Crystal  Space group  Case  Method  Remark  Result
Li$_2$MnCoAs$_2$  P-4m2  [100] axis strained uniaxially by +1.6%  LDA  doubtful  electronic DOS in a window of about ±0.2 eV centered on the Fermi energy 0.696 states/eV per atom; spin polarisation near the Fermi level -42.47 %; maximum local spin moment 1.791 μ_B
Bi$_5$AsSe$_3$Te$_3$  P3m1  -  GFN1-xTB (tight binding)  -  average volume per atom 27.2 Å3/atom